At the PBEsol level, YAlO3 (yttrium monoaluminate) (space group R32, rhombohedral) ([0001] axis strained uniaxially by -1%) shows a mean transverse strain of 0.258 %.